ruthenium (Ru) [P63/mmc, No. 194], suspended (0001)-oriented film, 2.99 nm in thickness,, 14 layers of atoms, upper face decorated with ordered nitrogen adatoms (7.9 nm⁻²), J ∥ [11-20], T = 300 K | RPBE on rescaled r2SCAN geometries (remark: not checked against measurements) | ballistic conductance per width: 48.8 G₀/nm | ballistic conductance per cross-sectional area: 1.25 ×10¹⁵ S/m² | ratio to the bulk's ballistic conductance per area: 0.874 | ratio to the bulk's conductivity (at the same constant relaxation time): 0.651 | ratio to the clean film's ballistic conductance (along the same crystal direction): 0.847
N(CH3)2 adsorbed on the silicon-terminated (112) face of tetragonal MoSi2 already carrying 14.5 silicon adatoms per square nanometer, slab area 1.65 × 10⁻¹⁴ cm² per cell | optB88-vdW//rev-vdW-DF2 (remark: the same calculation in rev-vdW-DF2 missed its lab check on clean surfaces; the surface itself rearranges; the search may have missed a lower arrangement of the layer) | formation energy (against CH4(g), NH3(g) and H2(g)): 0.32 eV
a-SiO2 (4.1 OH/nm²), band of the twist of CH2 bonded to two C (one mode per cell) at the reacting site after the step O-H* + Si(nPr)(OMe)3 → O-Si(nPr)(OMe)2* + MeOH, computational cell 1.5 nm² in area | r2SCAN+rVV10 (remark: one small patch, and a learned potential made the glass; the product may have lower forms) | share of the named motion in the band: 67 %
BCl on the (111) surface of rhodium | optB88-vdW//rev-vdW-DF2 (remark: the same calculation in rev-vdW-DF2 missed its lab check) | formation energy (against BH3(g), HCl(g) and H2(g)): -2.76 eV
polar orthorhombic Hf0.5Zr0.5O2 (space group 29) with cation-site Sc at 6.25% and compensating O vacancies on 1.56% of the O sublattice, biaxially strained (-1%) (111) film, one Hf15Zr15Sc2O63 special quasi-random supercell, monodomain state, direction 1 the long axis and direction 3 the polar axis, with P measured from fluorite | DFT (LDA) (remark: not checked against measurements) | piezoelectric constant e33: -1.55 C/m² | piezoelectric constant e31: -0.75 C/m² | piezoelectric constant e32: -1.44 C/m² | piezoelectric constant e15: -0.08 C/m² | piezoelectric constant e24: 0.75 C/m²
gas-phase reaction e + Hf(OH)4 → OH⁺ + Hf(OH)3 + 2e | r2SCAN-D4//ωB97X-D3(BJ) (remark: not checked against measurements) | thermochemical threshold energy at 0 K: 18.49 eV
a-In-Ga-Zn-O (In:Ga:Zn = 2:3:1) containing an H_i defect, structure 7, 174 atoms per cell, EF = EC, μ = ½E(H2) | DD-PBE0 (remark: a learned potential made the glass; not checked against measurements) | formation energy at the most stable site (charge +1): -0.70 eV | formation energy at the most stable site (charge -1, counting only the hydride at -1): 0.02 eV | formation energy at the most stable site (charge -1, as a hydroxyl beside two trapped electrons): -0.07 eV
gaseous MoF2(OH)⁻, triplet, anion of: difluoro(hydroxo)molybdenum | B2GP-PLYP-D3(BJ)//ωB97X-D3(BJ) (remark: a ground state's spin is unsure; spin-contaminated) | electronic energy of the quintet relative to the triplet: 0.04 eV